With optB88-vdW//rev-vdW-DF2, we obtain for the reaction Ru(EtCp)* → Ru(cyclo[C(CHCH3)CHCHCHCH])* + H* on Ru(0001) (remark: this method puts whole depositions too far uphill) an energy of reaction with all species adsorbed separately of 0.09 eV.

With RPBE//rev-vdW-DF2, we obtain for the surface reaction MoOCl4(ads) + BH2(ads) → MoOCl3(ads) + BH2Cl(ads) on Mo(110) (remark: this method puts whole depositions too far uphill) an energy of reaction with all species adsorbed separately of -0.06 eV.